MoTe2, sheet / HSE06@PBE / electron affinity (EA) 3.29 eV
V₂O₅, 2D slab, -1.5% uniaxial strain along a shortest lattice vector / hybrid DFT (HSE06) / electron affinity (EA) 6.20 eV